Calculated properties

La4CdNiO4 (Cmmm)
functional: vdW-DF2
remark: doubtful: the cell and its end members may not have kept one structure
energy relative to the composition-weighted average of La2CdO2 and La2NiO2 in their I4/mmm forms: 20.16 meV/atom